Calculated properties

Task: estimate the a dielectric-dependent hybrid+SOC result for the β-Ga1.75In0.25O3/β-Al0.5In0.25Ga1.25O3 interface, pseudomorphic on β-Al0.5In0.25Ga1.25O3(010) (remark: this method failed a lab check: barrier for holes).
Answer: hole barrier from the first layer into the second -0.122 eV

Q: What does HSE06+SOC give for the InSb0.125As0.875/In0.1875Al0.8125As0.5625Sb0.4375 interface, pseudomorphic on In0.75Al0.25As(001)?
A: The hole barrier from the first layer into the second is 0.260 eV and the theoretical first layer's gap is 0.139 eV.

Task: estimate the HSE06+SOC result for the ZnTe/GaSb interface, pseudomorphic on GaSb(110).
Answer: hole barrier from the first layer into the second -0.782 eV, theoretical first layer's gap 1.95 eV and theoretical second layer's gap 0.593 eV
Experimentally, the interface of GaSb with ZnTe has a valence band offset of 0.34 eV (in size, crystalline ZnTe on GaSb(110), photoemission).

Task: estimate the HSE06+SOC result for the Mg0.0625Zn0.9375Se/AlAs interface, pseudomorphic on GaAs0.4375P0.5625(110).
Answer: hole barrier from the first layer into the second -0.617 eV, theoretical first layer's gap 2.37 eV and theoretical second layer's gap 1.65 eV

Task: estimate the a dielectric-dependent hybrid+SOC result for the Ag0.5K0.5NbO3/CaSnO3 interface, pseudomorphic on KTaO3(001).
Answer: hole barrier from the first layer into the second 1.07 eV, theoretical first layer's gap 2.71 eV and theoretical second layer's gap 4.83 eV

Task: estimate the a dielectric-dependent hybrid+SOC result for the PbTiO3/KSb0.5Ta0.5O3 interface, pseudomorphic on Sr0.5Pb0.5Hf0.5Ti0.5O3(001).
Answer: hole barrier from the first layer into the second 1.53 eV, theoretical first layer's gap 2.34 eV and theoretical second layer's gap 4.82 eV

Task: estimate the HSE06+SOC result for the GaN/Ga0.5Al0.5N interface, pseudomorphic on ZnO(10−10) (remark: this method failed a lab check: barrier for holes).
Answer: hole barrier from the first layer into the second 0.262 eV

Q: What does HSE06+SOC give for In0.125Al0.75Ga0.125N/AlN on AlN(0001) (remark: this method failed a lab check: barrier for holes)?
A: The hole barrier from the first layer into the second is 0.480 eV.

Q: What does HSE06+SOC give for In0.625Al0.375P/Ge0.96875Sn0.03125 on GaAs(110)?
A: The hole barrier from the first layer into the second is -1.23 eV, the theoretical first layer's gap is 2.08 eV and the theoretical second layer's gap is 0.579 eV.

Task: estimate the HSE06+SOC result for the GaAs/ZnTe0.25Se0.75 interface, pseudomorphic on In0.3125Ga0.6875As(110).
Answer: hole barrier from the first layer into the second 0.647 eV, theoretical first layer's gap 0.852 eV and theoretical second layer's gap 1.90 eV

Task: estimate the a dielectric-dependent hybrid+SOC result for the Pb0.5Ca0.5TiO3/NaSbO3 interface, pseudomorphic on LSAT(001).
Answer: hole barrier from the first layer into the second 2.44 eV, theoretical first layer's gap 2.20 eV and theoretical second layer's gap 3.63 eV

Task: estimate the a dielectric-dependent hybrid+SOC result for β-Al0.25In0.25Ga1.5O3/β-Al1.5In0.5O3 on β-Al0.75In0.5Ga0.75O3(010) (remark: this method failed a lab check: barrier for holes).
Answer: hole barrier from the first layer into the second 0.254 eV

Task: estimate the a dielectric-dependent hybrid+SOC result for PbZr0.5Ti0.5O3/SrSnO3 on Sr0.5Pb0.5HfO3(001).
Answer: hole barrier from the first layer into the second 1.43 eV, theoretical first layer's gap 3.14 eV and theoretical second layer's gap 4.06 eV

Task: estimate the HSE06+SOC result for the Ge/GaSb0.5625As0.4375 interface, pseudomorphic on In0.25Al0.125Ga0.625As(110).
Answer: hole barrier from the first layer into the second 0.0553 eV, theoretical first layer's gap 0.330 eV and theoretical second layer's gap 0.758 eV

Task: estimate the a dielectric-dependent hybrid+SOC result for the CaSnO3/PbTiO3 interface, pseudomorphic on Y0.5Bi0.5ScO3(001).
Answer: hole barrier from the first layer into the second -1.88 eV, theoretical first layer's gap 4.85 eV and theoretical second layer's gap 2.38 eV

Q: What does HSE06+SOC give for the Ga0.75In0.25N/Ga0.0625Al0.9375N interface, pseudomorphic on GaN(0001) (remark: this method failed a lab check: barrier for holes)?
A: The hole barrier from the first layer into the second is 0.745 eV.

Q: What does HSE06+SOC give for the GaN/Al0.9375In0.0625N interface, pseudomorphic on GaN(0001) (remark: this method failed a lab check: barrier for holes)?
A: The hole barrier from the first layer into the second is 0.517 eV.

Task: estimate the a dielectric-dependent hybrid+SOC result for the KTaO3/CaSnO3 interface, pseudomorphic on GdScO3(001).
Answer: hole barrier from the first layer into the second 0.589 eV, theoretical first layer's gap 3.80 eV and theoretical second layer's gap 4.95 eV

Task: estimate the HSE06+SOC result for the ZnTe/InP interface, pseudomorphic on InAs0.3125P0.6875(110).
Answer: hole barrier from the first layer into the second 0.436 eV, theoretical first layer's gap 2.01 eV and theoretical second layer's gap 1.23 eV

Task: estimate the HSE06+SOC result for Si0.125Ge0.875/GaP0.5Sb0.5 on GaAs(110).
Answer: hole barrier from the first layer into the second 0.117 eV, theoretical first layer's gap 0.764 eV and theoretical second layer's gap 1.06 eV

Task: estimate the HSE06+SOC result for the Ga0.875In0.125N/GaN interface, pseudomorphic on GaN(0001) (remark: this method failed a lab check: barrier for holes).
Answer: hole barrier from the first layer into the second 0.137 eV

Q: What does a dielectric-dependent hybrid+SOC give for β-Al0.25In0.25Ga1.5O3/β-AlGaO3 on β-Al0.5Ga1.5O3(001) (remark: this method failed a lab check: barrier for holes)?
A: The hole barrier from the first layer into the second is 0.120 eV.

Q: What does HSE06+SOC give for the In0.3125Ga0.6875As0.3125Sb0.6875/In0.125Al0.875As0.1875Sb0.8125 interface, pseudomorphic on GaSb(001)?
A: The hole barrier from the first layer into the second is 0.366 eV and the theoretical second layer's gap is 1.49 eV.

Task: estimate the HSE06+SOC result for the Ga0.5625Al0.4375N/AlN interface, pseudomorphic on GaN(0001) (remark: this method failed a lab check: barrier for holes).
Answer: hole barrier from the first layer into the second 0.214 eV